Relaxed structures from a DFT study of As on N's site at the perfect screw dislocation in BN (F-43m)

They can include metastable forms and reference structures, such as a clean host or a free molecule. Learned potentials proposed many of the starting structures, and made any amorphous part.

Carriers that the clean core traps (288 B and 288 N atoms, charge -2), relaxed in r2SCAN:
576
Lattice="13.5706 -12.5353 1.2763 13.1723 12.5353 -1.2763 0 0 10.2107" pbc="T T T"
N 7.886 5.997 -0.607
B 9.38 6.505 -0.479
N 9.385 8.043 -0.454
N 10.881 3.886 -0.352
N 16.787 6.03 -0.356
B 18.267 6.558 -0.43
N 15.32 3.929 -0.273
B 12.359 4.419 -0.31
B 16.795 4.464 -0.327
N 12.352 5.981 -0.334
B 13.826 6.518 -0.309
N 13.82 8.081 -0.284
B 10.857 8.579 -0.338
B 15.286 8.621 -0.277
N 13.873 1.821 -0.156
B 15.337 2.36 -0.191
N 10.861 10.127 -0.25
N 15.269 10.188 -0.199
B 12.304 10.676 -0.168
N 12.468 -0.291 0.029
B 9.504 0.198 0.01
B 25.081 0.216 0.016
B 2.737 0.285 0.024
B 13.913 0.251 -0.02
N 8.15 -0.381 0.245
B 7.046 0.393 0.243
N 2.705 1.853 0.168
B 4.154 2.403 0.25
N 11.042 -2.398 0.252
N 4.157 3.956 0.338
N 19.941 -2.326 0.432
N 9.572 -4.478 0.457
B 19.95 -3.875 0.495
B 8.082 -1.855 0.481
N 7.128 1.869 0.505
B 22 2.351 0.525
N 22.016 3.921 0.528
B 5.636 4.484 0.454
B 20.446 0.431 0.614
B 7.133 6.548 0.596
B 6.575 -3.895 0.767
N 6.571 -2.33 0.815
B 21.471 -1.808 0.769
N 20.514 1.96 0.811
B 8.649 2.337 0.791
N 8.641 3.896 0.763
B 19.015 4.483 0.823
N 10.127 5.969 0.845
N 19.011 6.042 0.803
N 5.088 -4.413 0.866
N 17.534 3.955 0.937
B 10.132 4.414 0.865
B 11.607 6.5 0.921
B 16.045 6.542 0.943
N 11.606 8.055 0.95
B 17.549 2.386 1.018
N 13.105 3.904 0.999
B 14.579 4.44 0.993
N 14.57 6.006 0.967
N 16.036 8.108 0.966
B 13.071 8.596 1.004
B 3.551 -1.805 1.083
N 21.544 -0.386 1.072
N 11.66 1.798 1.079
N 16.078 1.849 1.107
B 13.124 2.337 1.079
N 13.061 10.158 1.085
B 14.51 10.704 1.122
N 25.855 -0.294 1.25
N 19.038 -0.205 1.248
B 16.107 0.278 1.247
N 10.287 -0.317 1.342
N 14.658 -0.265 1.298
N 3.497 -0.232 1.253
B 11.716 0.225 1.265
B 22.85 0.178 1.298
B 0.541 0.252 1.295
B 4.919 0.327 1.332
B 14.703 -1.831 1.427
N 11.856 -10.74 1.482
B 13.306 -10.2 1.478
B 13.26 -3.937 1.548
N 13.244 -2.374 1.467
N 17.68 -2.326 1.531
B 10.296 -1.877 1.526
B 19.152 -1.744 1.521
N 4.904 1.883 1.524
N 13.296 -8.63 1.558
B 14.762 -8.09 1.56
N 14.759 -6.527 1.586
B 11.794 -6.033 1.635
B 16.234 -5.986 1.607
N 11.792 -4.472 1.605
N 16.226 -4.427 1.581
B 17.708 -3.885 1.617
N 22.798 1.789 1.629
B 10.321 -8.119 1.697
N 10.32 -6.554 1.713
N 8.834 -2.413 1.703
B 6.364 2.416 1.706
N 19.211 -6.504 1.752
B 8.826 -3.946 1.776
N 6.387 3.95 1.78
N 20.707 -4.44 1.864
B 7.885 4.446 1.949
B 21.253 4.446 1.888
N 7.887 5.996 1.945
B 7.329 -5.993 1.955
N 7.329 -4.434 1.961
B 22.208 -3.941 2.05
N 22.228 -2.426 2.128
B 19.775 2.406 2.106
N 19.757 3.966 2.061
B 9.38 6.504 2.074
B 18.268 6.557 2.123
N 9.385 8.045 2.099
B 4.338 -3.895 2.201
B 5.786 -1.791 2.249
N 9.427 1.781 2.228
N 10.881 3.886 2.2
B 12.359 4.419 2.243
B 16.796 4.463 2.224
N 12.352 5.98 2.219
N 16.788 6.029 2.197
B 13.826 6.518 2.243
B 10.858 8.578 2.214
N 4.319 -2.323 2.281
B 23.673 -1.881 2.305
N 18.287 1.879 2.299
B 10.898 2.318 2.281
N 15.321 3.929 2.28
N 13.82 8.081 2.269
B 15.287 8.62 2.275
N 10.861 10.128 2.303
N 13.874 1.822 2.397
B 15.339 2.361 2.36
N 15.269 10.188 2.354
B 12.306 10.675 2.385
N 1.303 -0.263 2.53
N 23.679 -0.325 2.502
N 5.696 -0.201 2.532
B 13.915 0.252 2.534
B 18.315 0.317 2.453
N 12.47 -0.29 2.583
N 16.861 -0.235 2.566
B 9.504 0.197 2.563
B 25.088 0.219 2.57
B 2.738 0.286 2.577
N 14.072 -10.712 2.71
B 15.522 -10.167 2.744
N 15.458 -2.348 2.745
B 12.499 -1.856 2.721
B 16.925 -1.8 2.73
N 2.706 1.853 2.721
B 11.082 -10.224 2.837
N 15.513 -8.603 2.826
N 14.007 -4.451 2.835
B 15.48 -3.91 2.825
N 11.043 -2.397 2.805
N 8.149 -0.381 2.798
B 7.046 0.393 2.796
B 4.155 2.402 2.803
N 11.076 -8.644 2.914
B 12.544 -8.116 2.867
B 16.981 -8.06 2.878
N 12.542 -6.549 2.89
N 16.98 -6.504 2.906
B 14.014 -6.013 2.862
B 11.047 -3.954 2.893
N 4.157 3.956 2.891
B 9.571 -6.031 3.036
B 18.463 -5.971 2.978
N 9.572 -4.479 3.01
N 18.459 -4.416 2.955
B 19.953 -3.884 3.05
N 19.956 -2.338 3.004
B 8.082 -1.855 3.035
B 22.022 2.321 3.043
B 5.636 4.483 3.007
N 7.128 1.869 3.057
N 22.011 3.9 3.077
N 8.082 -6.528 3.166
B 7.133 6.543 3.151
B 6.575 -3.896 3.321
B 21.46 -1.853 3.327
N 20.509 1.867 3.335
B 8.649 2.336 3.344
N 8.641 3.895 3.315
N 5.088 -4.413 3.42
N 6.571 -2.33 3.368
B 10.132 4.413 3.417
B 19.017 4.474 3.373
N 10.127 5.968 3.397
N 19.013 6.035 3.355
N 17.536 3.951 3.49
B 14.579 4.44 3.546
N 14.57 6.005 3.519
B 11.607 6.499 3.473
B 16.045 6.541 3.495
N 11.606 8.054 3.502
N 16.036 8.108 3.519
B 3.551 -1.806 3.636
N 21.53 -0.386 3.581
B 20.425 0.386 3.552
N 11.661 1.798 3.632
B 13.124 2.337 3.632
B 17.548 2.387 3.571
N 13.106 3.904 3.551
B 13.072 8.596 3.557
N 13.062 10.158 3.637
N 16.083 1.848 3.659
B 14.511 10.704 3.674
N 14.667 -0.264 3.849
N 25.855 -0.294 3.802
N 3.498 -0.232 3.806
N 19.072 -0.212 3.826
B 11.716 0.225 3.818
B 22.878 0.186 3.825
B 0.543 0.253 3.849
B 16.12 0.28 3.798
N 10.287 -0.317 3.895
B 4.919 0.327 3.885
N 11.863 -10.738 4.034
B 13.312 -10.198 4.03
N 13.247 -2.373 4.019
B 14.708 -1.83 3.979
N 13.298 -8.629 4.11
B 14.764 -8.089 4.113
N 14.76 -6.526 4.138
N 16.228 -4.427 4.134
B 13.262 -3.936 4.1
N 17.689 -2.327 4.088
B 10.295 -1.877 4.079
B 19.168 -1.786 4.11
N 4.904 1.883 4.076
B 10.321 -8.126 4.248
B 11.795 -6.035 4.188
B 16.235 -5.987 4.159
N 11.792 -4.473 4.158
B 17.71 -3.889 4.171
N 22.803 1.776 4.165
N 10.318 -6.559 4.266
N 19.211 -6.505 4.304
B 8.826 -3.948 4.329
N 8.834 -2.415 4.256
B 6.363 2.416 4.258
N 6.386 3.949 4.332
N 20.707 -4.446 4.419
B 21.256 4.433 4.439
B 7.329 -5.998 4.508
N 7.329 -4.437 4.514
B 7.885 4.445 4.502
N 7.887 5.994 4.498
B 22.206 -3.947 4.604
N 19.762 3.946 4.607
B 9.38 6.502 4.625
N 9.384 8.042 4.648
N 22.218 -2.423 4.676
B 19.753 2.397 4.681
N 16.788 6.028 4.75
B 18.268 6.554 4.675
B 4.338 -3.896 4.754
N 4.319 -2.323 4.834
B 5.786 -1.791 4.802
N 9.426 1.781 4.781
B 10.898 2.318 4.833
N 10.881 3.886 4.753
N 15.321 3.928 4.832
B 12.359 4.419 4.796
B 16.795 4.462 4.778
N 12.352 5.98 4.771
B 13.826 6.518 4.796
N 13.82 8.081 4.821
B 10.858 8.577 4.765
B 15.287 8.62 4.828
B 23.673 -1.882 4.857
N 13.875 1.821 4.949
N 18.285 1.872 4.856
B 15.339 2.361 4.914
N 10.86 10.126 4.851
N 15.269 10.188 4.906
B 12.305 10.675 4.936
N 23.667 -0.328 5.044
B 18.31 0.311 5.041
N 1.303 -0.263 5.083
N 12.47 -0.29 5.134
N 5.695 -0.201 5.085
N 16.868 -0.239 5.12
B 9.504 0.197 5.115
B 25.085 0.218 5.121
B 2.738 0.285 5.13
B 13.917 0.252 5.086
N 14.074 -10.712 5.263
B 15.523 -10.167 5.297
N 15.459 -2.349 5.297
B 12.499 -1.857 5.272
B 16.927 -1.807 5.289
B 7.046 0.392 5.348
N 2.705 1.853 5.274
B 11.088 -10.226 5.387
N 15.513 -8.603 5.379
B 12.545 -8.117 5.42
B 16.98 -8.061 5.431
N 12.541 -6.551 5.442
B 14.013 -6.014 5.415
N 14.007 -4.451 5.387
B 11.047 -3.956 5.445
B 15.48 -3.912 5.378
N 11.042 -2.399 5.357
N 8.149 -0.381 5.351
B 4.154 2.402 5.356
N 4.156 3.955 5.443
N 11.075 -8.648 5.466
N 16.98 -6.505 5.458
B 18.463 -5.974 5.532
N 18.458 -4.42 5.509
B 9.57 -6.035 5.589
N 9.571 -4.482 5.563
B 19.952 -3.893 5.607
N 19.947 -2.342 5.556
B 8.081 -1.856 5.587
N 7.128 1.869 5.61
B 22.015 2.318 5.612
N 22.01 3.893 5.631
B 5.635 4.482 5.56
N 8.082 -6.537 5.717
B 7.132 6.542 5.704
B 6.575 -3.898 5.873
N 6.571 -2.331 5.92
B 21.463 -1.859 5.896
N 20.506 1.861 5.897
B 8.649 2.336 5.897
N 8.641 3.895 5.868
B 19.015 4.469 5.931
N 10.127 5.968 5.95
N 19.013 6.031 5.904
N 5.089 -4.415 5.972
N 17.535 3.948 6.043
B 10.132 4.414 5.97
B 11.606 6.5 6.026
B 16.044 6.541 6.048
N 21.525 -0.393 6.142
B 17.546 2.383 6.137
N 13.105 3.903 6.104
B 14.578 4.44 6.099
N 14.57 6.005 6.072
N 11.606 8.055 6.053
N 16.036 8.108 6.071
B 13.071 8.596 6.109
B 3.551 -1.806 6.189
B 20.421 0.381 6.171
N 11.66 1.798 6.184
N 16.08 1.847 6.212
B 13.124 2.337 6.184
N 13.061 10.158 6.188
B 14.51 10.704 6.226
N 10.286 -0.317 6.447
N 14.663 -0.265 6.398
N 25.853 -0.296 6.352
N 3.498 -0.232 6.359
N 19.067 -0.216 6.388
B 11.715 0.224 6.369
B 22.871 0.187 6.394
B 0.541 0.252 6.4
B 4.919 0.327 6.438
B 16.115 0.276 6.355
B 14.704 -1.832 6.531
N 11.861 -10.742 6.585
B 13.31 -10.2 6.583
N 13.245 -2.375 6.571
N 17.683 -2.33 6.642
B 10.295 -1.878 6.631
N 4.904 1.883 6.629
N 13.297 -8.631 6.663
B 14.763 -8.091 6.666
N 14.758 -6.528 6.691
B 11.793 -6.037 6.741
B 16.233 -5.988 6.712
N 11.791 -4.475 6.71
N 16.225 -4.429 6.687
B 13.26 -3.938 6.653
B 17.707 -3.893 6.726
B 19.167 -1.794 6.678
N 22.802 1.766 6.717
B 10.319 -8.13 6.803
N 10.316 -6.563 6.819
N 8.833 -2.415 6.808
B 6.363 2.416 6.811
N 19.21 -6.507 6.857
B 8.825 -3.949 6.881
N 6.386 3.949 6.885
N 20.704 -4.448 6.97
B 21.249 4.433 6.997
B 7.329 -6.001 7.06
N 7.329 -4.439 7.065
B 7.885 4.446 7.055
N 7.886 5.995 7.051
B 22.207 -3.95 7.156
N 22.219 -2.436 7.219
N 19.756 3.952 7.161
B 9.38 6.504 7.178
B 18.267 6.556 7.227
N 9.384 8.043 7.201
B 4.338 -3.896 7.306
N 9.427 1.781 7.333
B 19.748 2.39 7.269
N 10.881 3.886 7.305
B 12.359 4.419 7.348
B 16.795 4.462 7.332
N 12.352 5.981 7.324
N 16.787 6.029 7.302
B 13.826 6.518 7.349
B 10.856 8.579 7.318
N 4.319 -2.323 7.386
B 23.672 -1.882 7.408
B 5.785 -1.791 7.354
N 18.279 1.868 7.414
B 10.897 2.318 7.386
N 15.32 3.928 7.385
N 13.819 8.081 7.374
B 15.286 8.621 7.38
N 10.86 10.126 7.404
N 13.874 1.821 7.501
B 15.338 2.36 7.468
N 15.269 10.188 7.459
B 12.304 10.676 7.489
N 1.302 -0.263 7.634
N 23.672 -0.336 7.593
N 5.695 -0.201 7.638
B 13.914 0.251 7.638
B 18.31 0.286 7.617
N 12.468 -0.291 7.685
N 16.848 -0.241 7.666
B 9.504 0.197 7.667
B 25.08 0.215 7.676
B 2.737 0.285 7.682
N 14.071 -10.714 7.816
N 15.45 -2.352 7.848
B 12.497 -1.857 7.825
B 16.914 -1.809 7.84
N 2.705 1.853 7.826
B 11.08 -10.23 7.944
B 15.521 -10.168 7.85
N 15.511 -8.604 7.931
N 14.004 -4.454 7.94
B 15.475 -3.914 7.93
N 11.041 -2.399 7.91
N 8.149 -0.381 7.903
B 7.046 0.392 7.901
B 4.154 2.402 7.908
N 11.071 -8.651 8.02
B 12.541 -8.12 7.974
B 16.979 -8.062 7.984
N 12.539 -6.553 7.995
N 16.978 -6.507 8.011
B 14.011 -6.016 7.967
B 11.046 -3.957 7.998
N 4.156 3.955 7.996
B 9.568 -6.036 8.142
B 18.461 -5.974 8.085
N 9.571 -4.482 8.115
N 18.454 -4.423 8.061
N 19.933 -2.342 8.092
B 8.081 -1.855 8.139
B 5.635 4.483 8.113
B 19.948 -3.889 8.157
N 7.128 1.869 8.163
B 21.969 2.318 8.2
N 22.006 3.901 8.188
N 8.081 -6.536 8.269
B 7.131 6.547 8.256
B 6.575 -3.897 8.424
B 21.46 -1.83 8.424
B 8.649 2.337 8.449
N 8.641 3.896 8.421
N 5.088 -4.414 8.523
N 6.571 -2.331 8.472
N 20.488 1.891 8.474
B 10.132 4.414 8.523
B 19.013 4.481 8.482
N 10.127 5.969 8.503
N 19.011 6.04 8.456
N 17.533 3.953 8.595
N 14.57 6.006 8.624
B 11.606 6.501 8.579
B 16.044 6.542 8.6
N 11.605 8.055 8.607
N 16.036 8.108 8.623
B 3.55 -1.806 8.741
N 21.529 -0.409 8.651
N 11.66 1.798 8.737
B 13.123 2.337 8.737
B 17.546 2.383 8.69
N 13.105 3.904 8.656
B 14.578 4.44 8.651
B 13.07 8.597 8.662
N 13.061 10.158 8.742
N 16.076 1.847 8.765
B 14.509 10.704 8.779
N 18.983 -0.255 8.912
N 25.854 -0.296 8.904
N 3.497 -0.232 8.911
B 11.715 0.225 8.922
B 16.106 0.275 8.905
N 10.286 -0.317 9
N 14.656 -0.266 8.95
B 22.833 0.16 8.953
B 0.54 0.252 8.952
B 4.919 0.327 8.99
N 11.855 -10.744 9.14
B 13.306 -10.201 9.137
N 13.242 -2.375 9.124
B 14.7 -1.833 9.084
B 20.387 0.344 9.11
N 13.295 -8.632 9.216
B 14.761 -8.092 9.219
N 14.757 -6.53 9.244
N 16.221 -4.433 9.24
B 13.259 -3.938 9.206
N 17.664 -2.342 9.191
B 10.295 -1.877 9.183
B 19.132 -1.784 9.197
N 4.904 1.883 9.182
B 24.242 2.304 9.222
B 11.792 -6.037 9.293
B 16.231 -5.99 9.265
N 11.79 -4.474 9.263
B 17.7 -3.895 9.277
N 22.786 1.776 9.29
B 10.314 -8.13 9.357
N 10.316 -6.561 9.372
N 19.21 -6.505 9.41
B 8.826 -3.947 9.434
N 8.834 -2.414 9.36
B 6.363 2.417 9.364
N 6.386 3.95 9.438
N 20.704 -4.442 9.521
B 21.249 4.449 9.548
B 7.328 -5.996 9.612
N 7.329 -4.436 9.617
B 7.885 4.447 9.607
B 22.208 -3.942 9.709
N 19.751 3.982 9.714
N 22.226 -2.437 9.779
B 19.767 2.429 9.786
B 4.338 -3.895 9.858
N 4.319 -2.323 9.938
B 5.786 -1.791 9.907
N 9.427 1.781 9.886
B 10.897 2.318 9.938
B 23.669 -1.879 9.962
N 18.28 1.876 9.961
B 18.286 0.285 10.146
N 1.302 -0.263 10.188
N 23.682 -0.331 10.152
N 5.695 -0.201 10.19
N 16.831 -0.241 10.224
N 14.071 -10.713 10.369
B 15.521 -10.168 10.402
N 15.448 -2.353 10.403
B 12.497 -1.857 10.378
B 16.91 -1.806 10.39
N 15.512 -8.604 10.484
B 12.54 -8.119 10.526
B 16.98 -8.061 10.536
N 12.539 -6.551 10.548
B 14.011 -6.015 10.52
N 14.004 -4.453 10.493
B 15.475 -3.914 10.483
N 11.071 -8.648 10.572
N 16.979 -6.505 10.564
B 18.462 -5.97 10.637
N 18.456 -4.417 10.613
B 11.047 -3.955 10.551
B 9.57 -6.03 10.694
N 8.082 -6.525 10.822
